When a dilute Fe solute in Hf3Ge2 (P4/mbm) is calculated with r²SCAN, the heat of solution of iron on the hafnium sublattice is 0.91 eV, the ΔH_sol(Fe on Hf site) at saturation is 1.05 eV, the ΔV per Fe-for-Hf substitution is -7.5 Å³ and the solute–vacancy binding energy of Fe substituting for Hf is 0.43 eV.